Calculated properties

DFT (PBEsol) predicts that an aluminum dopant on a tin site (site 2 of 3) in SnGe (P-1, triclinic) (1 in 12) has a density of states within about 0.4 eV of the Fermi level of 0.187 states/eV per atom. rev-vdW-DF2 predicts that Ag substituting for Ir in Ir4Cu (I4/m) (25% Ag) has a density of states within about 0.4 eV of the Fermi level of 1.012 states/eV per atom. rev-vdW-DF2 predicts that Rb substituting for Ba in BaNi3Ga2 (P-1) (1 in 4) has a density of states within about 0.4 eV of the Fermi level of 0.701 states/eV per atom. r2SCAN meta-GGA predicts that a neutral strontium vacancy (site 2 of 2) in Sr3TiFe2O9 (P-3m1, trigonal) (45-atom cell) has a density of states within about 0.4 eV of the Fermi level of 0.125 states/eV per atom, a spin polarisation near the Fermi level of 13.16 %, a net spin moment of the cell of 22 μB and a largest spin moment on one atom of 3.724 μB. r2SCAN+SOC predicts that a tungsten dopant on a zirconium site in Zr2RhPt3Si4 (P-4m2, tetragonal) (1 in 8) has a density of states within about 0.4 eV of the Fermi level of 0.300 states/eV per atom. r2SCAN meta-GGA gives Pb substituting for Ir in A15 V3Ir (Pm-3n) (25% Pb) a density of states within about 0.4 eV of the Fermi level of 0.946 states/eV per atom. DFT-LDA predicts that an indium dopant on a germanium site (site 2 of 2) in Sn2Ge4Te7 (R-3m, rhombohedral) (1 in 16) has a density of states within about 0.4 eV of the Fermi level of 0.432 states/eV per atom. HSE06 hybrid DFT gives a neutral tin antisite on the gold site (4-fold site) in BaAu2AlSn (P4/nmm, tetragonal) (30-atom cell) (remark: doubtful: a label or description may not fit the structure that was computed) a density of states within about 0.4 eV of the Fermi level of 0.366 states/eV per atom. HISS gives a molybdenum dopant on a vanadium site in VRu2Si (P4/mmm, tetragonal) (1 in 8) (remark: doubtful: the cell isn't fully relaxed) a density of states within about 0.4 eV of the Fermi level of 0.091 states/eV per atom, a spin polarisation near the Fermi level of 68.16 %, a net spin moment of the cell of 8.965 μB and a largest spin moment on one atom of 1.686 μB. r2SCAN+SOC predicts that La8AgCu2 (C2/m) has a density of states within about 0.4 eV of the Fermi level of 1.007 states/eV per atom. DFT (PBEsol) gives a cadmium dopant on a gallium site (site 1 of 3) in Au4Ga3Sn3 (P3m1, trigonal) (8.33% Cd) a density of states within about 0.4 eV of the Fermi level of 0.357 states/eV per atom. optB88-vdW gives TaNiSi (P-62m) a density of states within about 0.4 eV of the Fermi level of 0.676 states/eV per atom. HSE12s gives Sc3Cu4Ge4 (C2/m, monoclinic) a density of states within about 0.4 eV of the Fermi level of 0.182 states/eV per atom. HSE06 hybrid DFT predicts that neutral interstitial hydrogen in GeCr2VSe6 (R3, rhombohedral) (40-atom cell) has a density of states within about 0.4 eV of the Fermi level of 0.125 states/eV per atom, a spin polarisation near the Fermi level of -37.30 % and a net spin moment of the cell of 29 μB. r2SCAN meta-GGA predicts that B substituting for C in Y4CTe2 (P-1) (1 in 5) has a density of states within about 0.4 eV of the Fermi level of 0.628 states/eV per atom. DFT-LDA gives a neutral niobium vacancy (next to 4 C and 2 N) in Hf4Nb2C3N3 (P2/m, monoclinic) (24-atom cell) a density of states within about 0.4 eV of the Fermi level of 0.222 states/eV per atom. r2SCAN meta-GGA gives an arsenic dopant on a tin site (next to 4 Ag, 2 Cu and 8 Ni) in Ni8AgCu3Sn4 (P4/mmm, tetragonal) (1 in 8) a density of states within about 0.4 eV of the Fermi level of 0.546 states/eV per atom. r2SCAN+rVV10 predicts that a silicon dopant on an aluminum site in TaRuCoAl (F-43m, cubic) (1 in 8) has a density of states within about 0.4 eV of the Fermi level of 0.348 states/eV per atom, a spin polarisation near the Fermi level of 97.35 %, a net spin moment of the cell of 9 μB and a largest spin moment on one atom of 1.223 μB. r2SCAN meta-GGA predicts that a bromine dopant on a selenium site (site 5 of 5) in NbW3Se5Te3 (P1, triclinic) (1 in 10) has a density of states within about 0.4 eV of the Fermi level of 0.317 states/eV per atom. HSE06 hybrid DFT predicts that beta-tungsten monoboride has a density of states within about 0.4 eV of the Fermi level of 0.305 states/eV per atom. r2SCAN meta-GGA gives W4IrCuAl10 (P4/mmm) a density of states within about 0.4 eV of the Fermi level of 0.313 states/eV per atom. HSE06 hybrid DFT predicts that Cu4ZnAl3 (Pmma, orthorhombic) has a density of states within about 0.4 eV of the Fermi level of 0.161 states/eV per atom. HSE06 hybrid DFT predicts that a neutral Ca-on-Pt antisite in CaPt3B (P-6m2) (30-atom cell) has a density of states within about 0.4 eV of the Fermi level of 0.244 states/eV per atom. DFT-LDA gives Ca3AlO (Pm-3m) a density of states within about 0.4 eV of the Fermi level of 0.584 states/eV per atom.